harmonic transition-state theory on rev-vdW-DF2 gives CCCHCO* → CHCO* + C2* on Mo(110) (remark: this method missed its lab check on barriers) a log10 k_fwd (s⁻¹) at 200 °C of 5.5, a log10 k_fwd (s⁻¹) at 300 °C of 6.8, a log10 k_fwd (s⁻¹) at 400 °C of 7.8 and a 300 °C reverse rate constant per site at unit coverages, log10(k/s⁻¹) of 0.7.
harmonic transition-state theory on r2SCAN+rVV10//rev-vdW-DF2 predicts that the reaction acac* + HI* → Hacac* + I* on Rh(111) (Hacac: acetylacetone (enol), acac: acetylacetonate) (remark: the same calculation in rev-vdW-DF2 missed its lab check on barriers; no saddle, as the path falls straight to the products; the slab's lower magnetic state isn't used) has a log10 of the site-normalized forward rate constant in s⁻¹ at unit coverages, 200 °C of 13.0, a log10 of the site-normalized forward rate constant in s⁻¹ at unit coverages, 300 °C of 13.1, a log10 of the site-normalized forward rate constant in s⁻¹ at unit coverages, 400 °C of 13.1 and a 300 °C reverse rate constant per site at unit coverages, log10(k/s⁻¹) of -2.5.
harmonic transition-state theory on rev-vdW-DF2 predicts that the surface reaction CH2(ads) + O(ads) → CH(ads) + OH(ads) on Ru(10-11) (remark: this method missed its lab check on barriers) has a log10 of the site-normalized forward rate constant in s⁻¹ at unit coverages, 200 °C of 3.1, a log10 of the site-normalized forward rate constant in s⁻¹ at unit coverages, 300 °C of 4.9, a log10 of the site-normalized forward rate constant in s⁻¹ at unit coverages, 400 °C of 6.1 and a 300 °C reverse rate constant per site at unit coverages, log10(k/s⁻¹) of 2.1.
harmonic transition-state theory on RPBE//rev-vdW-DF2 gives loss of one H atom from adsorbed CH3C(C)CH3 to the surface, forming CH3C(C)CH2* and H*, on Si-terminated TaSi2(10-12) a log10 k_fwd (s⁻¹) at 200 °C of 6.3, a log10 k_fwd (s⁻¹) at 300 °C of 7.6 and a log10 k_fwd (s⁻¹) at 400 °C of 8.5.